Calculated properties

At the DFT (r2SCAN) level, Na3VOS3 (space group Cmc21) (temperature: 300) shows a lattice thermal conductivity along [001] at room temperature obtained by solving the BTE with r2SCAN force constants of 1.62 W/(m K).
At the DFT (r2SCAN) level, K3Ta3O6(BO3)2 (space group P-62m) (temperature: 300, grain: 20) shows a lattice thermal conductivity along [001] at room temperature obtained by solving the BTE with r2SCAN force constants of 4.62 W/(m K).
According to r2SCAN+rVV10, B-V2O5 (space group C2/c) (temperature: 300) has a lattice thermal conductivity along [001] at room temperature obtained by solving the BTE with r2SCAN force constants of 7.06 W/(m K). Measurements on V2O5 (Pmmn) find a thermal conductivity of 4.4 W/(m K) (298 K).
At the DFT (r2SCAN) level, LiBC (space group P63/mmc) (temperature: 300) shows a lattice thermal conductivity along [001] at room temperature obtained by solving the BTE with r2SCAN force constants of 27.02 W/(m K) and a lattice thermal conductivity enhancement on isotopic purification at room temperature (r2SCAN) of 13.6 %.
According to DFT (r2SCAN), ZnAlGeN3 (space group C222) (temperature: 300) has a lattice thermal conductivity along [001] at room temperature obtained by solving the BTE with r2SCAN force constants of 66.20 W/(m K) and a lattice thermal conductivity enhancement on isotopic purification at room temperature (r2SCAN) of 11.0 %.
According to DFT (r2SCAN), LaBiTeO6 (space group P212121) (temperature: 300) has a lattice thermal conductivity along [001] at room temperature obtained by solving the BTE with r2SCAN force constants of 1.45 W/(m K).
According to DFT (r2SCAN), CeHfO4 (space group P2/c) (temperature: 300) has a lattice thermal conductivity along [001] at room temperature obtained by solving the BTE with r2SCAN force constants of 5.24 W/(m K).
According to DFT (r2SCAN), ZnBe26O27 (space group F-43m) (temperature: 300) has a lattice thermal conductivity along [001] at room temperature obtained by solving the BTE with r2SCAN force constants of 84.39 W/(m K).
At the r2SCAN+rVV10 level, gallium(III) telluride (Ga2Te3) (space group Cc) (temperature: 300) shows a lattice thermal conductivity along [001] at room temperature obtained by solving the BTE with r2SCAN force constants of 3.88 W/(m K). When Ga2Te3 (defect zinc blende, F-43m) is measured, the thermal conductivity is 0.469 W/(m K) (lattice part).
At the DFT (r2SCAN) level, CaSn(BO3)2 (space group R-3) (temperature: 300) shows a lattice thermal conductivity along [001] at room temperature obtained by solving the BTE with r2SCAN force constants of 7.43 W/(m K).
According to r2SCAN+rVV10, Tl2CaTe2 (space group R-3m) (temperature: 300) has a lattice thermal conductivity along [001] at room temperature obtained by solving the BTE with r2SCAN force constants of 1.09 W/(m K).
At the DFT (r2SCAN) level, hafnium germanate (HfGeO4) (space group I41/amd) (temperature: 300) shows a lattice thermal conductivity along [001] at room temperature obtained by solving the BTE with r2SCAN force constants of 14.31 W/(m K) and a ratio of lattice thermal conductivity to coefficient of linear thermal expansion at room temperature (r2SCAN) of 4.68 MW/m.
At the DFT (r2SCAN) level, BaThTe3 (space group Pnma) (temperature: 300) shows a lattice thermal conductivity along [001] at room temperature obtained by solving the BTE with r2SCAN force constants of 0.44 W/(m K).
According to r2SCAN+rVV10, AlSi8S (space group P-3m1) (temperature: 300) has a lattice thermal conductivity along [001] at room temperature obtained by solving the BTE with r2SCAN force constants of 4.34 W/(m K).
According to DFT (r2SCAN), CsNb3O8 (space group Cmcm) (temperature: 300) has a lattice thermal conductivity along [001] at room temperature obtained by solving the BTE with r2SCAN force constants of 1.96 W/(m K).
According to DFT (r2SCAN), ordered CsRb0.5K0.5HfMoN4 (space group P21) (temperature: 300) has a lattice thermal conductivity along [001] at room temperature obtained by solving the BTE with r2SCAN force constants of 0.88 W/(m K).
At the r2SCAN+rVV10 level, Ge2OsTe2 (space group P21/c) (temperature: 300) shows a lattice thermal conductivity along [001] at room temperature obtained by solving the BTE with r2SCAN force constants of 10.84 W/(m K).
According to r2SCAN+rVV10, TlCuHfTe3 (space group P21/m) (temperature: 300) has a lattice thermal conductivity along [001] at room temperature obtained by solving the BTE with r2SCAN force constants of 0.47 W/(m K).
According to r2SCAN+rVV10, HgS (space group Pnma) (temperature: 300) has a lattice thermal conductivity along [001] at room temperature obtained by solving the BTE with r2SCAN force constants of 0.91 W/(m K).
At the DFT (r2SCAN) level, wurtzite beryllium telluride (space group P63mc) (temperature: 300) shows a lattice thermal conductivity along [001] at room temperature obtained by solving the BTE with r2SCAN force constants of 58.08 W/(m K).
At the r2SCAN+rVV10 level, PbPtS (space group P213) (temperature: 300) shows a lattice thermal conductivity along [001] at room temperature obtained by solving the BTE with r2SCAN force constants of 9.85 W/(m K).
According to DFT (r2SCAN), tungsten trioxide (WO3) (space group Pcc2) (temperature: 300) has a lattice thermal conductivity along [001] at room temperature obtained by solving the BTE with r2SCAN force constants of 2.60 W/(m K).
At the DFT (r2SCAN) level, ZrSn3O8 (space group Pmmm) (temperature: 300) shows a lattice thermal conductivity along [001] at room temperature obtained by solving the BTE with r2SCAN force constants of 42.06 W/(m K).
At the r2SCAN+rVV10 level, Sc2SeS2 (space group Immm) (temperature: 300, grain: 20) shows a lattice thermal conductivity along [001] at room temperature obtained by solving the BTE with r2SCAN force constants of 7.64 W/(m K).
According to r2SCAN+rVV10, NaInSb2 (space group P-421m) (temperature: 300) has a lattice thermal conductivity along [001] at room temperature obtained by solving the BTE with r2SCAN force constants of 0.56 W/(m K).
At the DFT (r2SCAN) level, CsHg2AlTe4 (space group P3121) (temperature: 300) shows a lattice thermal conductivity along [001] at room temperature obtained by solving the BTE with r2SCAN force constants of 0.18 W/(m K).
According to DFT (r2SCAN), NaMgBrCl2 (space group Pnma) (temperature: 300) has a lattice thermal conductivity along [001] at room temperature obtained by solving the BTE with r2SCAN force constants of 1.22 W/(m K).
At the DFT (r2SCAN) level, MgAs2O6 (space group P-31m) (temperature: 300, grain: 20) shows a lattice thermal conductivity along [001] at room temperature obtained by solving the BTE with r2SCAN force constants of 9.31 W/(m K).
At the DFT (r2SCAN) level, cubic boron arsenide (temperature: 300) shows a lattice thermal conductivity along [001] at room temperature obtained by solving the BTE with r2SCAN force constants of 1415.01 W/(m K) and a lattice thermal conductivity enhancement on isotopic purification at room temperature (r2SCAN) of 17.6 %. In experiments on it, the thermal conductivity is 1300 W/(m K) (zincblende, single crystal, 298 K).
At the r2SCAN+rVV10 level, alpha-tantalum oxyphosphate (temperature: 300) shows a lattice thermal conductivity along [001] at room temperature obtained by solving the BTE with r2SCAN force constants of 10.31 W/(m K).
According to DFT (r2SCAN), zinc germanium nitride (ZnGeN2) (space group Pmc21) (temperature: 300) has a lattice thermal conductivity along [001] at room temperature obtained by solving the BTE with r2SCAN force constants of 73.03 W/(m K).
According to r2SCAN+rVV10, Ba3GeTe5 (space group Pnma) (temperature: 300) has a lattice thermal conductivity along [001] at room temperature obtained by solving the BTE with r2SCAN force constants of 0.30 W/(m K).